Computed values

Pb3SiO (space group Pm-3m) | HSE06 | computed energy gap: 0.00 eV